Ge₃Si₂C (P3m1, No. 156), -1% (10-10) biaxial strain by HISS -> strain-induced change in total energy 2.821 meV atom⁻¹, half-trace of the in-plane stress tensor (compression negative) -2.600 GPa
InGa5P3Sb3 (P3m1), -3% biaxial strain in the (11-20) plane by r2SCAN meta-GGA -> strain-induced change in total energy 19.65 meV atom⁻¹, half-trace of the in-plane stress tensor (compression negative) -3.978 GPa
InGaAl2P4 (P-42m), +0.8% uniaxial strain along [001] by TM -> strain-induced change in total energy 0.285 meV atom⁻¹, uniaxial normal stress (compression negative) 0.546 GPa
Mg₆SSe₂Te₃ (Pm, No. 6), -1.2% (100) biaxial strain by DFT-LDA -> strain-induced change in total energy 1.569 meV atom⁻¹, half-trace of the in-plane stress tensor (compression negative) -0.737 GPa
ScGa2AlN4 (Amm2), -0.75% uniaxial strain along [100] by WC -> strain-induced change in total energy 0.517 meV atom⁻¹, uniaxial normal stress (compression negative) -1.775 GPa
GaSc₂N₃ (P-3m1, No. 164), +1% (0001) biaxial strain by CHGNet 0.3.0 (machine-learned potential) -> strain-induced change in total energy 1.970 meV atom⁻¹, half-trace of the in-plane stress tensor (compression negative) 2.912 GPa
Sn₅S₂Te₃ (Cm, No. 8), -2% (001) biaxial strain by SevenNet-0 (machine-learned potential) (remark: doubtful: it relaxed to a cell whose proportions differ from the given one's by over 8%) -> strain-induced change in total energy -1.105 meV atom⁻¹, half-trace of the in-plane stress tensor (compression negative) -0.916 GPa
delafossite CuGaO2 (R-3m), -0.5% biaxial strain in the (10-10) plane by DFT (PBEsol) -> strain-induced change in total energy 0.691 meV atom⁻¹, half-trace of the in-plane stress tensor (compression negative) -2.048 GPa
SnHgCuAgS₄ (I-4, No. 82), +1.5% (100) biaxial strain by r2SCAN+D3(BJ) -> strain-induced change in total energy 1.590 meV atom⁻¹, half-trace of the in-plane stress tensor (compression negative) 0.748 GPa
Ag₄SrBa₃Se₆ (Cm, No. 8), (100) in-plane biaxial strain of -1.5%, no out-of-plane cell relaxation by DFT (PBEsol) (remark: doubtful: two programs disagree under PBEsol) -> strain-induced change in total energy 4.470 meV atom⁻¹
CsSiS3 (P-1), +0.75% uniaxial strain along [100] by PET-OMat-S (machine-learned potential) -> strain-induced change in total energy 0.364 meV atom⁻¹, uniaxial normal stress (compression negative) 0.522 GPa
Ga₃GdO₆ (R3, No. 146), uniaxially strained by -2.4% along [0001] by PET-OMat-S (machine-learned potential) -> strain-induced change in total energy 3.643 meV atom⁻¹, uniaxial normal stress (compression negative) -4.428 GPa
ZnSe (R3m, No. 160), +2% (0001) biaxial strain by PET-OMat-S (machine-learned potential) -> strain-induced change in total energy 6.700 meV atom⁻¹, half-trace of the in-plane stress tensor (compression negative) 2.213 GPa
Zn₂HgCdSe₄ (Cm, No. 8), uniaxially strained by +1% along [100] by Stillinger-Weber (force field) -> strain-induced change in total energy 0.599 meV atom⁻¹, uniaxial normal stress (compression negative) 0.766 GPa
wurtzite InAs, uniaxially strained by +1.6% along [0001], zero transverse strain by rev-vdW-DF2 -> strain-induced change in total energy 2.233 meV atom⁻¹, uniaxial normal stress (compression negative) 1.516 GPa
AlFeCo₂ (Fm-3m, No. 225), -2% (001) biaxial strain by EAM (force field) -> strain-induced change in total energy 5.039 meV atom⁻¹, half-trace of the in-plane stress tensor (compression negative) -3.183 GPa
Al2SiS (I-42d), +2% uniaxial strain along [100], other dimensions held by DFT (PBEsol) -> strain-induced change in total energy 2.381 meV atom⁻¹, uniaxial normal stress (compression negative) 1.888 GPa
α-PbO2-type GeO₂, [001]–[010] shear strain: +5.4% by rigid-ion Morse (force field) -> strain-induced change in total energy 10.37 meV atom⁻¹, shearing stress (τ) 6.442 GPa
GaNb₅ (P2/m, No. 10), uniaxially strained by -0.75% along [100] by MACE-MPA-0 (machine-learned potential) -> strain-induced change in total energy 0.363 meV atom⁻¹, uniaxial normal stress (compression negative) -0.869 GPa
Al₄Ga₄TeSe₇ (P3m1, No. 156), uniaxially strained by +2% along [11-20] by optPBE-vdW -> strain-induced change in total energy 2.379 meV atom⁻¹, uniaxial normal stress (compression negative) 1.426 GPa
weberite Sr₂Sb₂O₇, (001) in-plane biaxial strain of -2.4%, no out-of-plane cell relaxation by r2SCAN meta-GGA -> strain-induced change in total energy 19.66 meV atom⁻¹, half-trace of the in-plane stress tensor (compression negative) -10.20 GPa
zinc blende BeSe, -2.4% (111) biaxial strain by AM05 -> strain-induced change in total energy 11.89 meV atom⁻¹, half-trace of the in-plane stress tensor (compression negative) -4.908 GPa
GaPtNb (F-43m, No. 216), uniaxially strained by +2% along [001], zero transverse strain by DFT-LDA -> strain-induced change in total energy 5.327 meV atom⁻¹, uniaxial normal stress (compression negative) 4.936 GPa
GeCu2O4 (C2/c), -1.2% uniaxial strain along [100] by MACE-MPA-0+D3(BJ) (machine-learned potential) -> strain-induced change in total energy 0.960 meV atom⁻¹, uniaxial normal stress (compression negative) -2.279 GPa